Simulation summary

Task: estimate the DFT (r2SCAN) result for the (101) facet of tetragonal Cr5Si3.
Answer: specific surface energy 1.87 J m-2

Q: What does DFT (r2SCAN) give for the (001) surface of Fe2CoCu [P4/mmm]?
A: The specific surface energy is 2.15 J m-2.

Task: estimate the DFT (r2SCAN) result for the (211) facet of NiPd2Zn [#123].
Answer: specific surface energy 1.70 J m-2

Task: estimate the DFT (r2SCAN) result for the (010) facet of Be23Si5N22 [#25] (remark: may be polar).
Answer: specific surface energy 3.06 J m-2